Computed values

We ran DD-PBE0 on HSE06 geometries on $\mathrm{Sb_{N}}$ in aluminium nitride (AlN) (charge +2, spin 1, about Cs symmetry, nucleus: N with 4 Al at 1.87 to 1.90 Å, 3.04 Å from the atom with the most spin) and found that its ¹⁴N isotropic hyperfine coupling constant is 4.65 MHz, its dipolar hyperfine coupling T of ¹⁴N (A∥ = A$_{iso}$ + 2T) is 1.77 MHz, its quadrupolar coupling constant C$_{Q}$ for nitrogen-14 is 0.44 MHz and its net spin within the atom's Voronoi cell is 0.067 electrons.